At the DFT-HSE06 level, Na2CuP in Cmcm, no. 63 shows a computed lowest direct bandgap of 1.47 eV, a mass density of 2.95 g/cc and an E_hull (compound itself excluded from the hull) of -45 meV per atom.
According to r2SCAN+U, NiFeF6 in P-1 has a computed lowest direct bandgap of 1.20 eV.
According to r2SCAN0, BaZnF4 in Cmc21, no. 36 has a computed lowest direct bandgap of 8.42 eV, a mass density of 5.26 g/cc and an E_hull (compound itself excluded from the hull) of 2 meV per atom.
At the DFT-HSE06 level, CsCuF6 in R-3m shows a computed lowest direct bandgap of 2.95 eV and a mass density of 3.43 g/cc.
According to DFT-r2SCAN, quadruple perovskite SrCu3Sn4O12 has a computed lowest direct bandgap of 1.68 eV.
According to DFT-HSE06, RuTeSe in Pmn21, no. 31 has a computed lowest direct bandgap of 1.63 eV.
According to DFT-HSE06, CuInSiS4 in I-4, no. 82 has a computed lowest direct bandgap of 2.80 eV.
According to DFT-r2SCAN, pseudo-hollandite RbCr5Se8 has a computed lowest direct bandgap of 0.84 eV.
At the DFT-HSE06 level, RhSeCl in P63mc, no. 186 shows a computed lowest direct bandgap of 2.54 eV.
According to DFT-HSE06, RbSnICl2 in Pnma, no. 62 has a computed lowest direct bandgap of 1.50 eV.
According to DFT-HSE06, K5Sc3Mo2S10 in C2/m, no. 12 has a computed lowest direct bandgap of 1.91 eV.
According to DFT-HSE06, wurtzite MnO has a computed lowest direct bandgap of 2.01 eV and a mass density of 4.46 g/cc. In experiments on MnO (manganosite, Fm-3m), the density is 5.36 g/cm³ (specific gravity of mineral).